DFT results

Compound	Symmetry	System	Method	Remark	Result
MgSnCl6	R-3	-	DFT (PBEsol)	-	frequency of the lowest Γ-point optical mode (negative values denote imaginary frequencies) 84.82 1/cm
VC2	P6/mmm	lattice parameters set to VB2 values	HSE12s	doubtful	frequency of the lowest Γ-point optical mode (negative values denote imaginary frequencies) -693.4 1/cm
ZrCu2P2	P-3m1	uniaxially strained by +4.5% along [0001]	r2SCAN meta-GGA	-	frequency of the lowest Γ-point optical mode (negative values denote imaginary frequencies) 107.7 1/cm
B2 RuTi	Pm-3m	applied [001]–[110] shear of +4.5%	vdW-DF2	-	frequency of the lowest Γ-point optical mode (negative values denote imaginary frequencies) 188.1 1/cm
InHgAgS3	Cm	-	r2SCAN meta-GGA	-	frequency of the lowest Γ-point optical mode (negative values denote imaginary frequencies) 18.28 1/cm
SnNa2GeCl6	R3	uniaxially strained by -1% along [1-100]	r2SCAN meta-GGA	-	frequency of the lowest Γ-point optical mode (negative values denote imaginary frequencies) 41.59 1/cm; orientationally averaged electronic relative permittivity εr,∞ 2.829; static refractive index n(0) averaged over directions 1.682
Al2Ga3N2P3	I-4m2	-	PET-MAD-S 1.6 (machine-learned potential)	-	frequency of the lowest Γ-point optical mode (negative values denote imaginary frequencies) 90.46 1/cm
Al3GaN4	C2/m	-	r2SCAN meta-GGA	-	frequency of the lowest Γ-point optical mode (negative values denote imaginary frequencies) 199.9 1/cm; average lattice thermal conductivity at 300 K 26.33 W/(m·K); mean κ_lat of the monoisotopic crystal at T = 300 K 26.53 W/(m·K)
Ag4LiF5	I4/m	-	DFT (PBEsol)	-	frequency of the lowest Γ-point optical mode (negative values denote imaginary frequencies) -98.35 1/cm
LuK3BrCl5	P1	-	PET-MAD-S 1.6 (machine-learned potential)	-	frequency of the lowest Γ-point optical mode (negative values denote imaginary frequencies) 35.83 1/cm
Rb4OCl2	I4/mmm	-	DFT (PBEsol)	-	frequency of the lowest Γ-point optical mode (negative values denote imaginary frequencies) -25.33 1/cm
Ag2SrO2	I4_1/amd	-	r²SCAN+D4	-	frequency of the lowest Γ-point optical mode (negative values denote imaginary frequencies) 31.63 1/cm; orientationally averaged electronic relative permittivity εr,∞ 5.540; static refractive index n(0) averaged over directions 2.354
CrRh3	Pm-3m	-	rVV10	-	frequency of the lowest Γ-point optical mode (negative values denote imaginary frequencies) 160.6 1/cm
FePdP	P4/nmm	-	r2SCAN meta-GGA	-	frequency of the lowest Γ-point optical mode (negative values denote imaginary frequencies) 64.03 1/cm
In2Gd2Se5S	Cm	-	r²SCAN+D3(BJ)	-	frequency of the lowest Γ-point optical mode (negative values denote imaginary frequencies) 28.99 1/cm
Al3Ga3N2Sb4	P3m1	-	PET-MAD-S 1.6 (machine-learned potential)	-	frequency of the lowest Γ-point optical mode (negative values denote imaginary frequencies) 11.64 1/cm
PtNa2Se2	Cmc2_1	uniaxial ε_[010] = +2.4%, ε⊥ = 0	DFT (PBEsol)	-	frequency of the lowest Γ-point optical mode (negative values denote imaginary frequencies) 19.36 1/cm
SnGaTi4	P-6m2	-3% equibiaxial strain in (11-20)	DFT (PBEsol)	-	frequency of the lowest Γ-point optical mode (negative values denote imaginary frequencies) 89.26 1/cm
Y2LuFeO	P4/mmm	at 15 GPa	r2SCAN meta-GGA	-	frequency of the lowest Γ-point optical mode (negative values denote imaginary frequencies) 87.94 1/cm
Sc2SbTe	R-3m	lattice parameters set to Sc2SbSe values	HSE06 hybrid DFT	-	frequency of the lowest Γ-point optical mode (negative values denote imaginary frequencies) 142.8 1/cm
actinium(III) oxide	P-3m1	-	DFT (PBEsol)	-	frequency of the lowest Γ-point optical mode (negative values denote imaginary frequencies) 80.35 1/cm
Ac2SeSBr2	P-4m2	+1% equibiaxial strain in (001)	DFT (PBEsol)	-	frequency of the lowest Γ-point optical mode (negative values denote imaginary frequencies) 53.29 1/cm; orientationally averaged electronic relative permittivity εr,∞ 5.179; static refractive index n(0) averaged over directions 2.276; optical anisotropy Δn (ne − no) -0.120
Sn2Pb3S4Se	R3m	-1.6% equibiaxial strain in (0001)	r2SCAN meta-GGA	-	frequency of the lowest Γ-point optical mode (negative values denote imaginary frequencies) -40.18 1/cm
Mn3TaGe2C2	P3m1	-	SevenNet-l3i5 (machine-learned potential)	-	frequency of the lowest Γ-point optical mode (negative values denote imaginary frequencies) 59.77 1/cm